compound & space group & case & functional & remark & result \\
\hline
GaN:O (P63mc, [O] = 2.7×10²¹ cm⁻³, 6.25% of N sites) & - & periodic array of neutral dopants, at the undoped r2SCAN lattice, no spin-orbit coupling & LAK on r2SCAN geometries & the same calculation in HSE06 missed its lab check & free-carrier optical mass for light polarised along c (rigid-band host, equal electron concentration) 0.583 m_e; optical effective mass perpendicular to the c axis (undoped host, rigid bands, same electron concentration) 0.649 m_e \\
unsupported 4-cation-layer (101) slab cleaved from ferroelectric o-ZrO2 (Pca21) & - & polar axis c, with 3 H2O taken up on each face and 1 × (H⁺ taken off on the positive face and H⁺ added on the negative face) per 37 Å² cell & r2SCAN+rVV10 & not checked against measurements & ⟨M–O⟩ bond length of 2-coordinated O at the positive polar (P⁺) termination 2.01 Å; average Bader charge on O atoms bonded to 2 cations at the positively polarized surface -1.28 e; ⟨M–O⟩ bond length of 3-coordinated O at the positive polar (P⁺) termination 2.12 Å; average Bader charge on O atoms bonded to 3 cations at the positively polarized surface -1.33 e; avg. OH–cation bond length (OH bound to 1 cation, positive polar face) 2.11 Å; mean q_Bader of OH bound to 1 cation (P+ surface) -0.71 e \\
Pca21-phase Hf0.5Zr0.5O2 doped with 3.12% La and 3.12% Sc (cation-site basis) and containing 1.56% compensating O vacancies (O-site basis) & - & stress-free, one quasi-random Hf15Zr15LaScO63 cell, single domain, axis 1 the long one and 3 along the polarization as counted from fluorite & r2SCAN+rVV10 & not checked against measurements & d33 piezoelectric coefficient -2.5 pm/V; d31 piezoelectric coefficient -1.9 pm/V; d32 piezoelectric coefficient -3.2 pm/V; d15 piezoelectric coefficient -2.6 pm/V; d24 piezoelectric coefficient 6.9 pm/V; d33,f of a substrate-clamped film along the c axis -4.10 pm/V \\
Cs3Cu8Se6 & #12 & r2SCAN structure, axes b < c < a & PBEsol + Boltzmann transport with a constant relaxation time & the same calculation in r2SCAN missed its lab check on Hall coefficients for a constant mean free path; the mean Hall coefficient's sign depends on the scattering that is assumed; so anisotropic that a polycrystal's value can lie far from the mean & directionally averaged low-field Hall coefficient R_0 at T = 295 K 2.34 ×10⁻¹⁰ m³/C \\
ruthenium monosilicide & #221 & isolated 0.82 nm thick (110) slab, 4 atomic layers, 300 K, current along [1-10] & r²SCAN & not checked against measurements & ballistic conductance per unit width for a Fermi level shift of -0.2 eV 6.75 G₀/nm; ballistic conductance per unit width for a Fermi level shift of -0.1 eV 6.79 G₀/nm; ballistic conductance per unit width for a Fermi level shift of +0.1 eV 6.27 G₀/nm; ballistic conductance per unit width for a Fermi level shift of +0.2 eV 5.96 G₀/nm \\
elementary step MoCl5* → MoCl4* + Cl* on the Si termination of tetragonal MoSi2(112) at 7.3 nm⁻² H precoverage & - & 1.24 nm² cell & harmonic transition-state theory on rev-vdW-DF2 & this method missed its lab check on clean surfaces' barriers; the surface itself rearranges; the layer rearranges into a higher form than its reference, and a lower one may exist; may be too fast, as any rise to the separated fragments isn't counted & log10 of the reactive uptake coefficient at 300 °C, excluding site blocking by the layer 0.0 \\
reaction SiH2I2* → SiHI2* + H* on Si-terminated ZrSi2(021) (axes c < a < b) & - & - & r2SCAN+rVV10//rev-vdW-DF2 & not checked against measurements & ΔE of reaction with adsorbates at infinite separation -1.44 eV \\
monoclinic hafnium oxide & - & As on the O site (AsO), on the O site with 4 Hf neighbours at a mean 2.20 Å, net spin 0 μB at charge +3 and 1 μB at charge +2, in a metastable form at charge +2 & r²SCAN & it has rearranged away from the named sites; one charge is never the lowest (negative U); from an extrapolated curve; such values missed their lab check & reorganisation energy λ for q = +2, starting at the q = +3 equilibrium geometry 1.50 eV; Huang–Rhys factor in charge state +2, starting from the geometry of charge state +3 54 \\
CoSi2(111) (bare, Si-Co-Si termination) & - & S atom (in OS; bonded to O, and to Co and Si of the surface) of reacted SOCl2 (split into OS (on Co and Si) and 2 × Cl (on Co and Si)), coverage 0.91 per nm² & PBEsol ΔSCF on r2SCAN+rVV10 geometries & its lab check passed, but had no case like this; other products may be lower & binding energy of the S 2p3/2 photoemission line (zero at the Fermi level, calibrated using one measured line) 163.08 eV \\
amorphous 4:2:3 indium-gallium-zinc oxide & - & O atom (bonded to 1 In, 1 Ga and 1 Zn; 2.52 Å from the defect) at an O vacancy (charge 0; the missing O was bonded to 2 In, 1 Ga and 1 Zn; nearest metals In at 1.7 Å, Zn at 1.9 Å, In at 2.5 Å, Ga at 2.6 Å and Zn at 3.5 Å) & HSE06 on r2SCAN geometries & such values missed their lab check; a learned potential made the glass; it may ionize in a larger cell & electric quadrupole coupling constant C_Q of the O-17 nucleus 3.63 MHz \\
initially bare Pt(111), after adsorbing 7.5 I per nm² & - & reaction HI(g) → I(surface) + 1/2 H2(g), 0.80 nm² cell & r2SCAN+rVV10 & this method missed its lab check; a rebuilt layer, which a real surface needn't reach; r2SCAN+rVV10's magnetism here may be an artefact & average reaction energy from zero to this coverage -1.38 eV \\
HfF4(100) & - & ligand transfer F* + SiCl2(CH3)2 → Cl* + SiFCl(CH3)2, which hands Cl to a top Hf atom (originally bonded to 6 F), 1.52 nm² cell & ωB97M-V//r2SCAN+rVV10 & r2SCAN+rVV10 missed its lab check on barriers & activation barrier relative to the adsorbed state 1.02 eV; transition-state energy vs. reactants at infinite separation 0.03 eV; E_TS − E_products(ads) 1.03 eV; effective activation energy E_a,eff (largest uphill climb from any state to a later one, desorption included) 1.02 eV \\